Compound	Space group	Case	Method	Calculated band gap [eV]
W2Mo	I4/mmm	(001) surface, 14.2 Å film	DFT (PBEsol)	0.00
hexagonal TaW2C3 (tantalum tungsten carbide)	P-6m2, no. 187	(11-20) slab, 8.8 Å film	DFT (r2SCAN)	0.00